{"compound": "Ag2Mo3O9(SeO3)", "space_group": "P21/c", "method": "DFT-HSE06", "theoretical band gap including spin-orbit coupling [eV]": 2.71}
{"compound": "Th3SnC", "space_group": "Cmcm", "method": "DFT-r2SCAN", "mean Bader charge on thorium atoms [e]": 1.25, "mean Bader charge on tin atoms [e]": -1.63, "mean Bader charge on carbon atoms [e]": -2.10}
{"compound": "Au6Ba2GeNi", "space_group": "R-3m", "method": "DFT-r2SCAN", "Fermi-level density of states [per eV per atom]": 0.38}
{"compound": "InY2Zn3", "space_group": "Fmmm", "method": "DFT-r2SCAN", "mean Bader charge on yttrium atoms [e]": 1.61, "mean Bader charge on zinc atoms [e]": -0.72, "mean Bader charge on indium atoms [e]": -1.07}
{"compound": "SbSrZn", "space_group": "C2/m", "method": "r2SCAN+rVV10", "modulus of the zinc nuclear quadrupole coupling e²Qq/h [MHz]": 14.2, "highest pure quadrupole resonance frequency of zinc [MHz]": 3.93, "V_zz at the Sb nucleus [×10²¹ V/m²]": 7.38, "asymmetry parameter of the electric field gradient at Sb": 0.41, "modulus of the antimony nuclear quadrupole coupling e²Qq/h [MHz]": 96.9, "highest pure quadrupole resonance frequency of antimony [MHz]": 28.2}
{"compound": "FePdSb4", "space_group": "P2/m", "method": "DFT-r2SCAN", "Fermi-level density of states [per eV per atom]": 0.22}
{"compound": "ordered SrI1.5Br0.5", "space_group": "C2/m", "method": "r2SCAN+rVV10", "energy above the convex hull [meV/atom]": 25, "cohesive energy [eV atom⁻¹]": 3.68, "theoretical density [g/cc]": 4.24, "spin-orbit-corrected formation energy per atom [eV atom⁻¹]": -2.040}
{"compound": "As4Na2SnZn3", "space_group": "Cm", "method": "DFT-r2SCAN", "theoretical band-gap energy [eV]": 0.0}